First-principles data

Calculations on a sheet of ZrMoSe4 [Cm] (1 layer) with HSE06+D3(BJ) yield a conduction band minimum below the vacuum level of 5.47 eV.